First-principles data

compound & case & functional & remark & ⁷¹Ga quadrupolar coupling constant C_Q [MHz] \\
\hline
InGaZnO4 in the amorphous state & Ga atom (bonded to 4 O; 3.23 Å from the defect) at interstitial H (charge -1; as H on metal; nearest metals Zn at 1.7 Å, Ga at 1.7 Å, Zn at 2.7 Å, Ga at 3.2 Å and Ga at 3.2 Å) & LAK on r2SCAN geometries & such values missed their lab check; a learned potential made the glass; usually not the lowest form at this charge; the sign means little, as η is near 1 & 11.0 \\